Simulation summary

[r²SCAN+rVV10] Zn and Hf co-doped wurtzite GaN (16.7% and 16.7% of cation sites, respectively), (0001) epitaxial film, +2% biaxial strain, alloy modeled by one Ga32Zn8Hf8N48 SQS: mean q_B(Ga) = 1.65 e, mean q_B(Zn) = 1.11 e, mean q_B(Hf) = 2.35 e, mean q_B(N) = -1.68 e
[r²SCAN+rVV10] monoclinic (P21/c) ZrO2 with Ga on 12.5% of the cation sites and compensating vacancies on 3.12% of the O sites, clamped to the polar phase's (001) plane at +2% biaxial strain, in its own lowest orientation, one quasi-random Zr28Ga4O62 cell: mean q_B(Ga) = 2.00 e, mean q_B(Zr) = 2.68 e, mean q_B(O) = -1.34 e
[r²SCAN+rVV10] layered hexagonal (held flat) GaN with Mg on 16.7% of the cation sites and Hf on 16.7% of the cation sites, stress-free, one quasi-random Ga32Mg8Hf8N48 cell: mean q_B(Ga) = 1.68 e, mean q_B(Mg) = 1.71 e, mean q_B(Hf) = 2.36 e, mean q_B(N) = -1.80 e
[r²SCAN+rVV10] wurtzite GaN:Ge with 12.5% cation-site substitution and 4.17% of cation sites vacant for charge compensation, zero stress, one Ga40Ge6N48 special quasirandom structure (SQS): mean q_B(Ga) = 1.67 e, mean q_B(Ge) = 2.08 e, mean q_B(N) = -1.66 e
[r²SCAN+rVV10] sphalerite-type GaN with Lu occupying 33.3% of the cation sublattice, zero stress, one Ga32Lu16N48 special quasirandom structure (SQS): mean q_B(Ga) = 1.61 e, mean q_B(Lu) = 1.92 e, mean q_B(N) = -1.71 e
[r²SCAN+rVV10] sphalerite-type GaN with Y occupying 25% of the cation sublattice, zero stress, one Ga36Y12N48 special quasirandom structure (SQS): mean q_B(Ga) = 1.61 e, mean q_B(Y) = 1.97 e, mean q_B(N) = -1.70 e
[r²SCAN+rVV10] rock salt GaN with B on 4.17% of the cation sites, stress-free, one quasi-random Ga46B2N48 cell: mean q_B(Ga) = 1.75 e, mean q_B(B) = 2.25 e, mean q_B(N) = -1.77 e
[r²SCAN+rVV10] h-BN-like GaN with 16.7% Y substitution on the cation sublattice, layers constrained to be planar, pinned to the wurtzite polymorph's (0001) surface mesh, biaxial in-plane strain of -3%, cation disorder from a single Ga40Y8N48 SQS: mean q_B(Ga) = 1.61 e, mean q_B(Y) = 2.03 e, mean q_B(N) = -1.68 e
[r²SCAN+rVV10] GaN, layered hexagonal, buckling suppressed by constraint, cation-site dopants Ca (33.3%) and Ta (16.7%), zero stress, one Ga24Ca16Ta8N48 special quasirandom structure (SQS): mean q_B(Ga) = 1.62 e, mean q_B(Ta) = 2.51 e, mean q_B(Ca) = 1.44 e, mean q_B(N) = -1.71 e
[r²SCAN+rVV10] sphalerite-type GaN with Sc occupying 50% of the cation sublattice, zero stress, one Ga24Sc24N48 special quasirandom structure (SQS): mean q_B(Ga) = 1.60 e, mean q_B(Sc) = 1.87 e, mean q_B(N) = -1.74 e
[r²SCAN+rVV10] Ca and Hf co-doped wurtzite GaN (16.7% and 16.7% of cation sites, respectively), (0001) epitaxial film, +2% biaxial strain, alloy modeled by one Ga32Ca8Hf8N48 SQS: mean q_B(Ga) = 1.62 e, mean q_B(Ca) = 1.46 e, mean q_B(Hf) = 2.32 e, mean q_B(N) = -1.71 e
[r²SCAN+rVV10] zb-GaN supercell whose cation sublattice is 4.17% zinc and whose anion sublattice is 4.17% oxygen, zero stress, one Ga46Zn2N46O2 special quasirandom structure (SQS): mean q_B(Ga) = 1.66 e, mean q_B(Zn) = 1.12 e, mean q_B(N) = -1.65 e, mean q_B(O) = -1.33 e
[r²SCAN+rVV10] vacancy-compensated Zr-doped zinc-blende GaN (Zr on 18.8% and vacancies on 6.25% of cation sites), zero stress, one Ga36Zr9N48 special quasirandom structure (SQS): mean q_B(Ga) = 1.63 e, mean q_B(Zr) = 2.32 e, mean q_B(N) = -1.66 e
[r²SCAN+rVV10] wurtzite GaN with 33.3% Lu on the cation sublattice, (0001) epitaxial film, -2% biaxial strain, alloy modeled by one Ga32Lu16N48 SQS: mean q_B(Ga) = 1.63 e, mean q_B(Lu) = 1.93 e, mean q_B(N) = -1.73 e
[r²SCAN+rVV10] wurtzite GaN with 33.3% Y on the cation sublattice, (0001) epitaxial film, 0% biaxial strain, alloy modeled by one Ga32Y16N48 SQS: mean q_B(Ga) = 1.61 e, mean q_B(Y) = 1.98 e, mean q_B(N) = -1.73 e
[r²SCAN+rVV10] Ga/Sc co-doped ZrO2 (3.12/3.12 cat.%, antipolar o-phase, Pbca) with 1.56% of its O sites vacant for charge balance, zero stress, one Zr30GaScO63 special quasirandom structure (SQS): mean q_B(Ga) = 2.00 e, mean q_B(Zr) = 2.69 e, mean q_B(Sc) = 2.14 e, mean q_B(O) = -1.34 e
[r²SCAN+rVV10] polar orthorhombic (Pca21) Hf0.5Zr0.5O2 with Ga on 6.25% of the cation sites and compensating vacancies on 1.56% of the O sites, (111) film at -1% biaxial strain, one quasi-random Hf15Zr15Ga2O63 cell: mean q_B(Ga) = 2.01 e, mean q_B(Hf) = 2.73 e, mean q_B(Zr) = 2.68 e, mean q_B(O) = -1.35 e
[r²SCAN+rVV10] sphalerite-type GaN with Lu occupying 8.33% of the cation sublattice, zero stress, one Ga44Lu4N48 special quasirandom structure (SQS): mean q_B(Ga) = 1.64 e, mean q_B(Lu) = 1.94 e, mean q_B(N) = -1.67 e
[r²SCAN+rVV10] wurtzite GaN with La on 33.3% of the cation sites, stress-free, one quasi-random Ga32La16N48 cell: mean q_B(Ga) = 1.59 e, mean q_B(La) = 1.82 e, mean q_B(N) = -1.67 e
[r²SCAN+rVV10] GaN with 18.8% cation-site Hf doping compensated by 6.25% cation-site vacancies in the layered-hexagonal (h-BN-type) phase, layers held planar, zero stress, one Ga36Hf9N48 special quasirandom structure (SQS): mean q_B(Ga) = 1.69 e, mean q_B(Hf) = 2.37 e, mean q_B(N) = -1.71 e
[r²SCAN+rVV10] h-BN-like GaN with 25% Sc substitution on the cation sublattice, layers constrained to be planar, pinned to the wurtzite polymorph's (0001) surface mesh, biaxial in-plane strain of 0%, cation disorder from a single Ga36Sc12N48 SQS: mean q_B(Ga) = 1.69 e, mean q_B(Sc) = 1.88 e, mean q_B(N) = -1.73 e
[r²SCAN+rVV10] polar orthorhombic (Pca21) ZrO2 with Ga on 6.25% of the cation sites and compensating vacancies on 1.56% of the O sites, (001) film at +2% biaxial strain, one quasi-random Zr30Ga2O63 cell: mean q_B(Ga) = 1.99 e, mean q_B(Zr) = 2.69 e, mean q_B(O) = -1.34 e
[r²SCAN+rVV10] zinc blende GaN with Ca on 12.5% of the cation sites and Si on 12.5% of the cation sites, stress-free, one quasi-random Ga36Ca6Si6N48 cell: mean q_B(Ga) = 1.64 e, mean q_B(Si) = 3.12 e, mean q_B(Ca) = 1.44 e, mean q_B(N) = -1.80 e
[r²SCAN+rVV10] layered hexagonal (held flat) GaN with La on 25% of the cation sites, stress-free, one quasi-random Ga36La12N48 cell: mean q_B(Ga) = 1.60 e, mean q_B(La) = 1.86 e, mean q_B(N) = -1.67 e